formula & space group & case & theory & remark & result \\
\hline
ordered Si$_{0.5}$Ge$_{0.5}$ & No. 51 & neutral interstitial Cu (Cu$_{i}$), 32-atom supercell, Si-rich conditions & AM05 & doubtful: it includes the strain energy of another functional's geometry & E$_f$ 1.8 eV \\
BTaO4 & I41/amd & - & HSE06@PBE & - & calculated largest energy gap near the Fermi level 5.611 eV; calculated energy gap between occupied and unoccupied states 5.611 eV \\
(0001) alpha-titanium surface & - & 6.9 Å thick film & WC & - & D(E) averaged from about 0.2 eV below to about 0.2 eV above E$_F$ 2.067 states/eV per atom \\
ordered In$_{0.5}$Al$_{0.125}$Ga$_{0.375}$P$_{0.5}$As$_{0.5}$ & No. 1 & - & PET-OMat-S (machine-learned potential) & - & V/N 25 A^3/atom \\
HfZrO4 & I41/a & (110) surface, 7.2 Å film & WC & - & ionisation energy 6.0 eV \\
ordered Mg$_{0.25}$Cd$_{0.75}$S$_{0.25}$Se$_{0.25}$Te$_{0.5}$ & No. 25 & - & LAK & - & average electron effective mass 0.17 m0 \\
ordered Sn$_{0.5}$Ge$_2$Si$_{0.5}$N$_4$ & No. 12 & neutral Sn-on-Ge antisite defect (SnGe) (4-fold site), supercell of 28 atoms & mBJ & - & calculated largest energy gap near the Fermi level 2.644 eV; calculated energy gap between occupied and unoccupied states 2.644 eV \\
ordered Ga$_{0.125}$Al$_{0.875}$ & No. 65 & Si replacing Ga (SiGa), sublattice concentration 1/4 & PBEsol & - & D(E) averaged from about 0.4 eV below to about 0.4 eV above E$_F$ 0.384 states/eV per atom \\
(010) Ge$_2$NiPt surface & No. 11 & 5.4 Å thick film & PBE & doubtful: it includes the strain energy of another functional's geometry & surface energy per unit area 1.3 J/m^2 \\
magnesium germanium nitride & No. 156 & at a (0001) biaxial strain of -0.5%, indices referred to the ordered structure's axes & PBEsol & - & calculated energy gap between occupied and unoccupied states 0.101 eV \\
AuLaSb$_2$ & No. 129 & Y replacing La (YLa), 25% Y substitution & RPBE & - & D(E) averaged from about 0.4 eV below to about 0.4 eV above E$_F$ 0.284 states/eV per atom \\
(11$\bar{2}$0) ordered Cd$_{0.5}$Zn$_{0.5}$O surface & No. 160 & 8.4 Å thick film & PBE+D3(BJ) & - & ionisation energy 5.5 eV \\
Si$_5$Sn & No. 42 & Ge replacing Si (GeSi) (site 6 of 7), sublattice concentration 1/30 & PBE & - & calculated largest energy gap near the Fermi level 0.280 eV \\
ordered In$_{0.25}$Ga$_{0.25}$Al$_{0.5}$N & No. 111 & neutral In-on-Al antisite defect (InAl), supercell of 32 atoms & PBEsol & - & average nearest-neighbor outward relaxation at the defect site 0.209 angstrom; maximum host-atom displacement 0.209 angstrom \\
ordered Sc$_{0.2}$In$_{0.6}$Al$_{0.2}$N & No. 160 & - & HSE06 & - & calculated largest energy gap near the Fermi level 1.451 eV; calculated energy gap between occupied and unoccupied states 1.451 eV \\
ordered Sn$_{0.5}$Ge$_{0.5}$Se$_{0.25}$S$_{1.75}$ & - & free-standing 2D crystal & PET-OMat-S (machine-learned potential) & - & mixing energy relative to isostructural SnGeSe$_4$ and SnGeS$_4$ sheets 1.341 meV per atom \\
AsInSb$_2$Se$_2$Te$_4$ & No. 44 & - & PET-OMAD-S (machine-learned potential) & doubtful: the cell and its end members may not have kept one structure & mixing enthalpy with respect to Imm2 InSbSeTe$_2$ and Imm2 AsSbSeTe$_2$ 36.33 meV per atom \\
wurtzite InN & P63mc & (11-20) surface, 5.3 Å film & LDA & - & ionisation energy 5.4 eV \\
1T-titanium disulfide & - & Sc replacing Ti (ScTi), +3% equibiaxial strain parallel to (0001), Sc doping level 16.7% & r2SCAN+rVV10 & - & D(E) averaged from about 0.4 eV below to about 0.4 eV above E$_F$ 0.178 states/eV per atom \\
IrCoGeSi & P21 & (100) surface, 9.4 Å film & PET-MAD-S 1.6 (machine-learned potential) & - & surface energy per unit area 1.3 J/m^2 \\
(001) rock-salt hafnium carbide surface & No. 225 & 4.6 Å thick film & r2SCAN & - & D(E) averaged from about 0.2 eV below to about 0.2 eV above E$_F$ 0.097 states/eV per atom \\
matlockite-type bismuth oxyiodide & - & free-standing 2D crystal, 3L & PBE+D3(BJ) & - & ionisation energy 6.3 eV \\
selenium disulfide & No. 5 & - & GW (G0W0 from PBE) & - & calculated energy band gap 2.2 eV \\
AgBiS2 & R-3m & (11-20) surface, 4.0 Å film & PW91 & - & calculated smallest direct gap 1.448 eV \\
(100) ordered Hf$_{0.5}$Ti$_{0.5}$N surface & No. 129 & 4.7 Å thick film & PBE & - & work function Φ 3.5 eV \\
Sb4Se3Te3 & C2/m & sheet, 1 layer & rev-vdW-DF2 & - & ΔH$_f$ -0.1 eV per atom \\
Ca$_2$GaO$_6$Ta & No. 87 & - & LDA & - & V/N 11 A^3/atom \\
(100) As$_2$Ga$_3$P surface & No. 44 & 7.9 Å thick film & HSE06@PBE & - & calculated energy band gap 1.7 eV \\
(001) alpha-tin surface & No. 227 & slab thickness 16.3 Å, H-passivated & PBEsol & - & ionisation energy 4.6 eV \\
ZnSiS3 & R3m & sheet, 3 layers & PBE+D3(BJ) & - & cleavage energy E$_{cl}$ 0.5 J/m^2 \\
(11$\bar{2}$0) Pb$_3$S$_2$Se surface & No. 164 & 8.6 Å thick film & PBEsol & - & calculated smallest direct gap 1.310 eV \\
P-gold(I) bromide & - & free-standing 2D crystal, number of layers: 1 & LDA & doubtful & reciprocal of the direction-averaged inverse hole effective mass 0.762 m0 \\